First-principles data

1. orthorhombic BaCoN (barium cobalt nitride) (#63): r2SCAN meta-GGA magnetic moment per atom 0.00 μB/atom
2. orthorhombic LiCoSi (lithium cobalt silicide) (#62): r2SCAN meta-GGA magnetic moment per atom 0.00 μB/atom
3. monoclinic BaSrGa2Se5 (barium strontium gallium selenide) (#15): r2SCAN meta-GGA magnetic moment per atom 0.00 μB/atom
4. Zr3MnCo2O (Fd-3m): r2SCAN meta-GGA magnetic moment per atom 0.61 μB/atom
5. tetragonal GeMnO5Sr (#78): r2SCAN+U (remark: the magnetic order is undecided) magnetic moment per atom 0.38 μB/atom
6. monoclinic LaMnO5Si (#15): r2SCAN meta-GGA magnetic moment per atom 0.00 μB/atom
7. hexagonal LaPd5 intermetallic (#191): r2SCAN meta-GGA magnetic moment per atom 0.00 μB/atom
8. triclinic MgPtMoO6 (magnesium platinum molybdenum oxide) (#2): r2SCAN meta-GGA magnetic moment per atom 0.00 μB/atom
9. SrCrF6 (C2/m): r2SCAN+U (remark: the magnetic order is undecided) magnetic moment per atom 0.25 μB/atom
10. cubic Ti4MoNi3 intermetallic (#229): r2SCAN meta-GGA (remark: the magnetic order is undecided) magnetic moment per atom 0.17 μB/atom
11. hexagonal phosphoryl nitride (PON) (#174): r2SCAN meta-GGA magnetic moment per atom 0.00 μB/atom
12. monoclinic Cu2IrO5 (copper iridium oxide) (#15): r2SCAN meta-GGA magnetic moment per atom 0.08 μB/atom
13. ScGaHfO5 (P2/m): r2SCAN+rVV10 magnetic moment per atom 0.00 μB/atom
14. MnV4O5 (P63/mmc): r2SCAN+U magnetic moment per atom 0.00 μB/atom
15. monoclinic Bi2Fe2H2O7 (#9): r2SCANh magnetic moment per atom 0.00 μB/atom
16. hexagonal Mn2Au3Sb3 (manganese gold antimonide) (#185): r2SCAN+rVV10 (remark: the magnetic order is undecided) magnetic moment per atom 1.09 μB/atom